crystal, space group, case, functional, remark, result, experimental value
Mo3TiCN3, No. 221, -, HSEsol, without LO-TO splitting, highest Γ-point phonon frequency 552 1/cm, -
YScAg4, Cmmm, -, HSE12s, -, "near-Fermi-level density of states (DOS, window half-width ≈ 0.2 eV) 0.345 states/eV per atom", -
AlWSe2S2, No. 65, -, SevenNet-l3i5 (machine-learned potential), -, highest Γ-point phonon frequency of the simulation cell 426.0 1/cm, -
PtNaPS2O2, No. 46, -, r2SCAN+D3(BJ)-ATM, doubtful: the cell and its end members may not have kept one structure, formation energy referenced to the I4/mcm phases of NaPtPS4 and NaPtPO4 40.10 meV per atom, -
V4W3Ta2, No. 164, -, PBEsol, -, elastic tensor component C33 295.8 GPa; elastic tensor component C44 68.45 GPa; Poisson's ratio (Voigt–Reuss–Hill average) 0.389; longitudinal sound speed in the polycrystalline material 4.752 km s⁻¹; transverse elastic wave velocity in the polycrystal 2.023 km s⁻¹; θD from the mean sound velocity 277.1 K, -
AgBS2, No. 15, -, PBEsol, -, total (electronic + ionic) dielectric constant 9.5, -
defect chalcopyrite In2CdTe4, -, under 3 GPa pressure, PBEsol, -, computed bandgap energy 0.71 eV, "In2CdTe4 (I-4) at ambient pressure: band gap 1.15 eV (293 K, indirect, unpolarized, optical absorption)"
Y3As2Bi, P-3m1, +0.8% biaxial strain in the (0001) plane, OFR2, -, "near-Fermi-level density of states (DOS, window half-width ≈ 0.2 eV) 0.173 states/eV per atom; energy relative to the unstrained structure 1.009 meV per atom; mean in-plane stress σ∥ (positive = tensile) 0.999 GPa", -
Hf2Sc2O7, No. 12, -, r²SCAN, doubtful, effective mass of electrons 1.96 m_e, -
MgAg2SiS4, P-42m, -, HSE06, -, computed bandgap energy 2.36 eV, -
BiScO3, No. 148, under 2 GPa pressure, r²SCAN, -, total (electronic + ionic) dielectric constant 35.0, -
MgPbCdSnTe4, P2/m, -, PBEsol, -, volume per atom 29.4 Å3/atom, -